First-principles data

| Crystal | Space group | Method | C33 [GPa] | C44 [GPa] | Poisson's ratio (Voigt–Reuss–Hill average) | Polycrystalline longitudinal sound velocity [km/s] | Transverse wave speed cT in a polycrystalline solid [km/s] | θD from elastic constants [K] |
|---|---|---|---|---|---|---|---|---|
| Ta1 Ti4 W5 | P4/mmm | DFT (PBEsol) | 280.8 | 49.22 | 0.391 | 4.537 | 1.922 | 258.2 |